r2SCAN gives TiAu8 (I4/mmm) a unit-cell parameter a of 8.941 angstrom and a lattice constant c of 3.917 angstrom.

HSE06 gives Fe_{Si} (site 3 of 3) in SrSiO3 (P-1) (1/6 substitution) a unit-cell parameter a of 6.937 angstrom, a unit-cell edge length b of 6.983 angstrom, a lattice constant c of 9.861 angstrom, an average distance from the impurity site to the 4 nearest atoms of 1.775 angstrom and a ΔV/V (per-atom volumes) of 0.810 %.

r2SCAN predicts that Ge_{In} (site 1 of 4) in ordered InP0.875As0.125 (Pmmm) (1/16 substitution) has a unit-cell parameter a of 3.879 angstrom, a unit-cell edge length b of 7.783 angstrom, a lattice constant c of 11.02 angstrom, an average distance from the impurity site to the 6 nearest atoms of 2.663 angstrom and a ΔV/V (per-atom volumes) of -0.942 %.

PBEsol gives a (100) film of SmCoGe (thickness: approx. 11 Å) a unit-cell parameter a of 4.316 angstrom, a unit-cell edge length b of 6.556 angstrom, an average nearest-neighbor distance of 2.471 angstrom and a thickness excluding van der Waals radii of 10.04 angstrom.

r2SCAN gives Fe substituting for Co in HCoOCl (P63mc) (12.5% Fe) a unit-cell parameter a of 3.367 angstrom, a lattice constant c of 10.28 angstrom, an average distance from the impurity site to the 3 nearest atoms of 2.115 angstrom and a ΔV/V (per-atom volumes) of 0.648 %.

HSE06 predicts that RbLaSiC4N8 (I-4) has a unit-cell parameter a of 8.537 angstrom and a lattice constant c of 6.889 angstrom.

r2SCAN gives Ti6O (C2/m) a unit-cell parameter a of 5.109 angstrom, a unit-cell edge length b of 8.848 angstrom and a lattice constant c of 4.736 angstrom.

r2SCAN predicts that Mn_{Fe} in FePt5 (P-62m) (1/6 substitution) has a unit-cell parameter a of 4.796 angstrom, a lattice constant c of 4.524 angstrom, an average distance from the impurity site to the 12 nearest atoms of 2.781 angstrom and a ΔV/V (per-atom volumes) of 0.265 %.

PBEsol gives Pd3NiZn2 (Cmmm) a unit-cell parameter a of 4.224 angstrom, a unit-cell edge length b of 12.68 angstrom, a lattice constant c of 5.953 angstrom, a crystal density of 10.60 g cm⁻³, an average nearest-neighbor distance of 2.563 angstrom and a shortest interatomic distance d_min of 2.543 angstrom.

r2SCAN gives P_{S} (next to 2 S) in NaTlS3 (Cm) (1/18 substitution) a unit-cell parameter a of 8.637 angstrom, a unit-cell edge length b of 7.083 angstrom, a lattice constant c of 4.571 angstrom, an average distance from the impurity site to the 2 nearest atoms of 2.079 angstrom and a ΔV/V (per-atom volumes) of 0.886 %.

r2SCAN predicts that Al_{Ni} (site 3 of 3) in VPd4Ni3Ge4 (P-4m2) (1/12 substitution) has a unit-cell parameter a of 3.622 angstrom, a lattice constant c of 12.92 angstrom, an average distance from the impurity site to the 8 nearest atoms of 2.537 angstrom and a ΔV/V (per-atom volumes) of 0.989 %.

r2SCAN predicts that Ag4Cu3Al (R3m) has a unit-cell parameter a of 2.807 angstrom and a lattice constant c of 52.65 angstrom.

r2SCAN gives Ru_{V} in MgV2O4 (I41/amd) (1/8 substitution) a unit-cell parameter a of 5.913 angstrom, a lattice constant c of 8.468 angstrom, an average distance from the impurity site to the 6 nearest atoms of 2.088 angstrom and a ΔV/V (per-atom volumes) of 0.601 %.

r2SCAN predicts that In_{Pb} in Cs2PbTe2 (C2/c) (1/6 substitution) has a unit-cell parameter a of 11.39 angstrom, a unit-cell edge length b of 15.76 angstrom, a lattice constant c of 7.860 angstrom, an average distance from the impurity site to the 4 nearest atoms of 3.049 angstrom and a ΔV/V (per-atom volumes) of -0.785 %.

r2SCAN predicts that Sb_{Ge} in cubic antiperovskite Ca3GeO (1/8 substitution) has a unit-cell parameter a of 4.713 angstrom, an average distance from the impurity site to the 12 nearest atoms of 3.393 angstrom and a ΔV/V (per-atom volumes) of 0.533 %.

r2SCAN gives Ta2WRu9 (P4/mmm) a unit-cell parameter a of 3.857 angstrom and a lattice constant c of 11.59 angstrom.

r2SCAN gives Ti4MoCo3 (P4/mmm) a unit-cell parameter a of 3.035 angstrom, a lattice constant c of 11.81 angstrom, a crystal density of 7.085 g cm⁻³, an average nearest-neighbor distance of 2.585 angstrom and a shortest interatomic distance d_min of 2.535 angstrom.

PBEsol gives Ge_{As} in Ag2AlAsS4 (P1) (1/4 substitution) a unit-cell parameter a of 5.142 angstrom, a unit-cell edge length b of 5.905 angstrom, a lattice constant c of 6.461 angstrom, an average distance from the impurity site to the 4 nearest atoms of 2.403 angstrom and a ΔV/V (per-atom volumes) of 0.737 %.

PBEsol gives As_{In} in NaCl-type InTe (x_As = 6.25%) a unit-cell parameter a of 6.141 angstrom, an average distance from the impurity site to the 6 nearest atoms of 2.998 angstrom and a ΔV/V (per-atom volumes) of -0.799 %.

r2SCAN predicts that C_{N} in ZrTiN (Pmn21) (1/8 substitution) has a unit-cell parameter a of 3.186 angstrom, a unit-cell edge length b of 5.219 angstrom, a lattice constant c of 5.178 angstrom, an average distance from the impurity site to the 6 nearest atoms of 2.211 angstrom and a ΔV/V (per-atom volumes) of 0.733 %.

r2SCAN gives ordered Ga2.5Al0.5NAs2 (Cm) a unit-cell parameter a of 15.98 angstrom, a unit-cell edge length b of 3.746 angstrom, a lattice constant c of 7.579 angstrom, a crystal density of 5.296 g cm⁻³, an average nearest-neighbor distance of 2.164 angstrom and a cell angle beta (conventional cell) of 103.5 degrees.

r2SCAN gives MgPdNiIn (F-43m) a unit-cell parameter a of 6.292 angstrom.

r2SCAN gives Al substituting for Si in CuGaSiO4 (I212121) (1 in 4) a unit-cell parameter a of 7.052 angstrom, a unit-cell edge length b of 6.515 angstrom, a lattice constant c of 6.904 angstrom, an average distance from the impurity site to the 4 nearest atoms of 1.767 angstrom and a ΔV/V (per-atom volumes) of 0.800 %.

PBEsol predicts that a (110) film of Au3Sn2Sb (~13 Å thick, indexed on the ordered crystal's axes) has a unit-cell parameter a of 6.836 angstrom, a unit-cell edge length b of 6.947 angstrom, an average nearest-neighbor distance of 2.724 angstrom and a thickness excluding van der Waals radii of 11.24 angstrom.